Calculated properties

At the HSE06 level, a neutral Ge vacancy (site 1 of 2) in Ge4HfSnO8 (space group P2/m) (42-atom cell) shows a mean outward shift of the defect site's first shell of neighbours of 0.080 Å and a largest shift of a host atom of 0.862 Å.
According to r2SCAN, the neutral V_Hg defect in tetragonal ordered Cd0.25Hg0.25Zn0.5S (space group I-4, no. 82) (supercell of 32 atoms) has a mean outward shift of the defect site's first shell of neighbours of -0.020 Å and a largest shift of a host atom of 0.090 Å.
At the r2SCAN level, the neutral V_Hf defect (7-fold site) in hexagonal Hf5CuSb3 (space group P6_3/mcm, no. 193) (supercell of 36 atoms) shows a mean outward shift of the defect site's first shell of neighbours of -0.154 Å and a largest shift of a host atom of 0.281 Å.
At the r2SCAN level, the neutral Pb_Te defect in orthorhombic ordered PbS0.75Te0.25 (space group Amm2, no. 38) (supercell of 32 atoms) shows a mean outward shift of the defect site's first shell of neighbours of -0.004 Å and a largest shift of a host atom of 0.052 Å.
According to r2SCAN, a neutral La vacancy in LaRh2NiGa4 (space group R-3m) (32-atom cell) has a mean outward shift of the defect site's first shell of neighbours of -0.050 Å and a largest shift of a host atom of 0.190 Å.
According to r2SCAN, the neutral Sn_As defect in triclinic Ba2GaSnAs (space group P-1, no. 2) (supercell of 30 atoms) has a mean outward shift of the defect site's first shell of neighbours of 0.047 Å and a largest shift of a host atom of 0.251 Å.
At the r2SCAN level, the neutral V_Si defect (9-fold site) in trigonal TaReSi (space group P31m, no. 157) (supercell of 27 atoms) shows a mean outward shift of the defect site's first shell of neighbours of -0.073 Å and a largest shift of a host atom of 0.129 Å.
At the r2SCAN level, a neutral Rh vacancy in CaMg2Rh (space group Cmcm) (32-atom cell) shows a mean outward shift of the defect site's first shell of neighbours of 0.074 Å and a largest shift of a host atom of 0.076 Å.
At the HSE06 level, the neutral v_O defect (next to 2 Al and 1 V) in monoclinic aluminum orthovanadate (space group P2/c, no. 13) (supercell of 24 atoms) shows a mean outward shift of the defect site's first shell of neighbours of 0.227 Å and a largest shift of a host atom of 0.428 Å.
According to r2SCAN, the neutral W_Nb defect (site 2 of 2) in orthorhombic TiNb2WAl12 (space group Cmm2, no. 35) (supercell of 48 atoms) has a mean outward shift of the defect site's first shell of neighbours of -0.010 Å and a largest shift of a host atom of 0.021 Å.
At the PBEsol level, the neutral V_Ga defect in tetragonal Fe4Ir2GaGe (space group P-4m2, no. 115) (supercell of 32 atoms) shows a mean outward shift of the defect site's first shell of neighbours of -0.092 Å and a largest shift of a host atom of 0.133 Å.
At the r2SCAN level, a neutral Cd vacancy (site 2 of 2) in Cd2HgS3 (space group P3m1) (24-atom cell) shows a mean outward shift of the defect site's first shell of neighbours of -0.080 Å and a largest shift of a host atom of 0.186 Å.
According to r2SCAN, the neutral Cd_Mg defect (next to 1 S and 3 Te) in rhombohedral ordered Mg0.4Cd0.6S0.8Te0.2 (space group R3m, no. 160) (supercell of 40 atoms) has a mean outward shift of the defect site's first shell of neighbours of 0.063 Å and a largest shift of a host atom of 0.068 Å.
According to r2SCAN+rVV10, the neutral V_Se defect (next to 2 Ti and 1 W) in orthorhombic W2TiMoSe8 (space group Pmm2, no. 25) (supercell of 24 atoms) has a mean outward shift of the defect site's first shell of neighbours of 0.242 Å and a largest shift of a host atom of 0.488 Å.
According to r2SCAN, the neutral V_Fe defect in tetragonal TaFePt2 (space group I4/mmm, no. 139) (supercell of 36 atoms) has a mean outward shift of the defect site's first shell of neighbours of -0.019 Å and a largest shift of a host atom of 0.062 Å.
At the r2SCAN level, a neutral Mg vacancy (8-fold site) in Mg3La4Zn (space group P4/mmm) (32-atom cell) shows a mean outward shift of the defect site's first shell of neighbours of -0.100 Å and a largest shift of a host atom of 0.213 Å.
According to r2SCAN, the neutral V_P defect (next to 3 Al and 1 In) in trigonal ordered In1.5Al0.5NP (space group P3m1, no. 156) (supercell of 32 atoms) has a mean outward shift of the defect site's first shell of neighbours of -0.023 Å and a largest shift of a host atom of 0.168 Å.
According to PBEsol, the neutral V_F defect (site 3 of 3) in triclinic AgHgF6 (space group P-1, no. 2) (supercell of 32 atoms) has a mean outward shift of the defect site's first shell of neighbours of 0.013 Å and a largest shift of a host atom of 0.407 Å.
At the r2SCAN level, a neutral Ge-on-Ti antisite (11-fold site) in Ti5Ge2Sb (space group I4/mcm) (32-atom cell) shows a mean outward shift of the defect site's first shell of neighbours of 0.019 Å and a largest shift of a host atom of 0.162 Å.
According to r2SCAN, the neutral Al_Mo defect (next to 9 Al and 3 Ni) in triclinic Mo2NiAl9 (space group P1, no. 1) (supercell of 36 atoms) has a mean outward shift of the defect site's first shell of neighbours of -0.038 Å and a largest shift of a host atom of 0.320 Å.
At the r2SCAN level, the neutral V_Mg defect in rhombohedral MgScAu4Al2 (space group R-3m, no. 166) (supercell of 32 atoms) shows a mean outward shift of the defect site's first shell of neighbours of -0.222 Å and a largest shift of a host atom of 0.535 Å.
According to r2SCAN, the neutral V_Cd defect (site 3 of 4) in orthorhombic ordered Cd0.8Zn0.2Se0.4Te0.6 (space group Imm2, no. 44) (supercell of 30 atoms) has a mean outward shift of the defect site's first shell of neighbours of -0.248 Å and a largest shift of a host atom of 0.296 Å.
According to r2SCAN, the neutral V_In defect in tetragonal InCrFBr2 (space group P4/mmm, no. 123) (supercell of 30 atoms) has a mean outward shift of the defect site's first shell of neighbours of -0.010 Å and a largest shift of a host atom of 0.208 Å.
At the r2SCAN level, a neutral Pt-on-Co antisite (next to 2 Co, 6 Ni and 4 Pt) in Co3Pt2Ni3 (space group P-4m2) (32-atom cell) shows a mean outward shift of the defect site's first shell of neighbours of 0.046 Å and a largest shift of a host atom of 0.070 Å.